Computed values

hybrid DFT (HSE06) predicts that a (11-20)-oriented ordered Hf$_{0.5}$Zr$_{0.5}$B$_{2}$ surface (space group P6/mmm, No. 191) (film 9.4 angstroms in thickness) has a calculated band-gap energy of 0.00 eV. MACE-MPA-0 (machine-learned potential) gives a (110)-oriented orthorhombic NiGe surface (space group Pnma, No. 62) (film 5.8 angstroms in thickness) a surface energy γ of 1.38 J/m². DFT (r2SCAN) predicts that intermetallic NbMoCo$_{8}$Al$_{2}$ (space group P3m1, No. 156) has a cell length a of 4.732 Å and a lattice constant c of 7.636 Å. r²SCAN+rVV10 gives a Cl-for-S substitution in potassium copper vanadium sulfide K$_{2}$CuVS$_{4}$ (space group Fddd, No. 70) (1 in every 16 substituted) an energy of substitution of -0.23 eV. DFT-LDA gives Ag2PbMnCl6 (space group R-3) a maximum site-projected spin moment of 4.746 μ_B. hybrid DFT (HSE06) gives a (010)-oriented surface of calcium magnesium sulfide Ca$_{5}$MgS$_{6}$ (space group C2/m, No. 12) (film 5.9 angstroms in thickness) an average distance from each atom to its closest neighbor of 2.716 Å, a distance between the top and bottom atomic planes of the slab of 3.838 Å and a minimum distance between any two atoms of 2.692 Å. DFT (PBEsol) predicts that a (101)-oriented intermetallic PdTl$_{2}$ surface (space group I4/mcm, No. 140) (film 8.7 angstroms in thickness) has a density of states within about 0.2 eV of the Fermi energy of 0.533 states/eV per atom. DFT (PBEsol) predicts that a neutral missing In atom (next to 4 S) in AgIn$_{5}$S$_{4}$Se$_{4}$ (space group P-42m, No. 111) (28 atoms/cell) (remark: doubtful) has a net spin magnetisation per cell of 0.336 μ_B and a maximum site-projected spin moment of 0.108 μ_B. r²SCAN+D3(BJ) gives a (10-11)-oriented surface of zirconium oxide Zr$_{3}$O$_{2}$ (space group R-3c, No. 167) (film 11.5 angstroms in thickness) a surface energy γ of 2.12 J/m². DFT (PBEsol) predicts that a neutral Ti vacancy (site 2 of 3) in Ti3NbAl2C2 (space group P3m1) (32-atom cell, from the pure elements) has a formation energy of 5.97 eV. vdW-DF2 predicts that the (010) surface of Tl4SSe (space group C2/m) (4.4 Å film) (remark: doubtful: it includes the strain energy of another functional's geometry) has a surface energy γ of 0.27 J/m². hybrid DFT (HSE06) gives a (100)-oriented orthorhombic antiperovskite Ba$_{3}$GeO surface (film 3.8 angstroms in thickness) (remark: doubtful: it includes the strain energy of another functional's geometry) a surface energy γ of 0.50 J/m². DD-RSH-CAM gives a neutral V vacancy in KAg2VO4 (space group I-42m) (32-atom cell) a calculated occupied-unoccupied gap of 0.711 eV, a net spin magnetisation per cell of 5 μ_B and a maximum site-projected spin moment of 0.992 μ_B. DFT (r2SCAN) gives intermetallic Co$_{4}$Ni$_{5}$Pt (space group Amm2, No. 38) a formation enthalpy of -0.05 eV atom⁻¹. DFT (PBEsol) gives a neutral missing Ga atom (site 1 of 7) in Ga$_{7}$AlN$_{5}$P$_{3}$ (space group Pm, No. 6) (32 atoms/cell) (remark: doubtful: the moment doesn't fit the electron count, so bands are partly filled on this k-mesh) a net spin magnetisation per cell of 0.612 μ_B and a maximum site-projected spin moment of 0.281 μ_B. hybrid DFT (HSE06) predicts that the (110) surface of YScIn2N4 (space group P4mm) (9.4 Å film) has an ionisation energy of 4.25 eV. WC predicts that CrBO$_{4}$ (space group I-4, No. 82) (remark: doubtful: it includes the strain energy of another functional's geometry) has a formation enthalpy of -1.96 eV atom⁻¹. DFT (PBEsol) gives a (10-10)-oriented intermetallic Rh$_{3}$Sn surface (space group P6$_{3}$/mmc, No. 194) (film 14.5 angstroms in thickness) a surface energy γ of 1.58 J/m². r²SCAN+rVV10 predicts that Ni substituting for Ir in FeIr4Co3 (space group C2/m) (1 in 16) has a density of states within about 0.4 eV of the Fermi energy of 1.107 states/eV per atom, a spin polarisation in the vicinity of the Fermi level of -9.69 %, a net spin magnetisation per cell of 45.9 μ_B and a maximum site-projected spin moment of 3.181 μ_B. DFT-LDA predicts that a (110)-oriented intermetallic Pt$_{5}$Cu surface (space group P4/mmm, No. 123) (film 3.9 angstroms in thickness) (remark: doubtful: it includes the strain energy of another functional's geometry) has a surface energy γ of 2.45 J/m². DFT (r2SCAN) predicts that intermetallic Nb$_{2}$Al$_{3}$ (space group C2/m, No. 12) has a volume of 16.5 Å³ per atom. PET-OMAD-S (machine-learned potential) gives a La-for-Sc substitution in lutetium scandium oxide LuScO$_{3}$ (space group P6$_{3}$/mmc, No. 194) (1 in every 6 substituted) an energy of substitution of 3.13 eV. DFT (r2SCAN) predicts that a P-for-N substitution (site 3 of 3) in Ga$_{2}$NAs (space group Pm, No. 6) (1 in every 6 substituted) has an energy of substitution of -0.84 eV. r²SCAN+D3(BJ) predicts that a (11-20)-oriented surface of magnesium copper arsenide MgCuAs (space group P3m1, No. 156) (film 6.2 angstroms in thickness) has a calculated minimum vertical band gap of 0.508 eV. TPSS predicts that a Cd-for-Hf substitution in NaCl-type HfC (1 in every 16 substituted) has a density of states within about 0.4 eV of the Fermi energy of 0.222 states/eV per atom. hybrid DFT (HSE06) gives a (001)-oriented surface of gadolinium phosphide GdP$_{5}$ (space group P2$_{1}$/m, No. 11) (film 15.5 angstroms in thickness) (remark: doubtful: the cells may differ in a second way, such as a distortion that only some of them made, so their differences needn't come from the stated change) a net magnetic moment μ of 1.17 μ_B/atom. DFT (r2SCAN) predicts that the (110) surface of Hf2MoPd (space group P4/mmm) (4.7 Å film) has an average distance from each atom to its closest neighbor of 2.692 Å, a distance between the top and bottom atomic planes of the slab of 2.265 Å and a minimum distance between any two atoms of 2.685 Å. r²SCAN+D3(BJ)-ATM+SOC gives a neutral H interstitial in Y2ZnIn (space group Fm-3m) (32-atom cell) a density of states within about 0.4 eV of the Fermi energy of 0.565 states/eV per atom. DFT-LDA predicts that L21 MnCo$_{2}$Ge has a density of states within about 0.4 eV of the Fermi energy of 0.503 states/eV per atom, a spin polarisation in the vicinity of the Fermi level of 32.54 % and a maximum site-projected spin moment of 2.879 μ_B. In the lab, MnCo2Ge (Fm-3m) shows an ordered moment of 3.6 μB (L21, for Mn). DFT (PBEsol) predicts that Cu2PdSiTe4 (space group I-42m) has a density of states within about 0.4 eV of the Fermi energy of 0.524 states/eV per atom. hybrid DFT (HSE06) gives a (001)-oriented ordered Ta$_{0.2}$Nb$_{0.8}$ surface (space group I4/m, No. 87) (film 9.8 angstroms in thickness) (remark: doubtful: it includes the strain energy of another functional's geometry) a surface energy γ of 2.42 J/m². DFT (r2SCAN) predicts that a (010)-oriented surface of gold gallium selenide AuGaSe$_{2}$ (space group Pna2$_{1}$, No. 33) (film 12.8 angstroms in thickness) has a surface energy γ of 0.17 J/m².